Computed values

1. NO adsorbed on Si-terminated NiSi2(111) with 15.6 × 10¹⁴ atoms/cm² of predeposited Si, 1.15 nm² cell: RPBE//rev-vdW-DF2 (remark: the same calculation in rev-vdW-DF2 missed its lab check on clean surfaces; the surface itself rearranges) adsorbate binding energy (negative = attractive) -0.82 eV, adsorption energy penalty vs. the clean surface (positive = weaker binding) 0.13 eV
2. Ge(100)-p(2×2) (clean, buckled dimers), band of the C-H stretch of CH3 bonded to N (the 2nd highest in wavenumber of 3 such; 2 modes per cell) at the reacting site after the step Hf(NMe2)4 → Hf(NMe2)3* + NMe2*, 1.3 nm² cell: DFT (PBEsol) (remark: another conformer than in r2SCAN+rVV10; the product may have lower forms) average length of the bonds undergoing the stretching vibration 1.117 Å
3. 4H-SiC [P63mc], S on C's site next to a vacancy of C, on the hexagonal site of C and the hexagonal site of C, net spin 1 μB at charge +1 and 0 μB at charge 0: HISS + one-dimensional multiphonon theory with HSE06 coupling (remark: other routes probably dominate; such values missed their lab check badly, and real capture can be far faster) electron capture cross section by direct multiphonon emission at 300 K for the defect in charge state +1 3.7e-18 cm², direct MPE hole capture cross section at 300 K (initial charge 0) 6.6e-22 cm²
4. gaseous TaC9H27N4Si, the monomer of Ta2(C3H9NSi)2(NMe2)6 (C3H9NSi has SMILES C[Si](C)(C)[N-2]), from the crystal with space group P-1, 6 formula units per primitive cell: rev-vdW-DF2 net dipole moment 2.66 D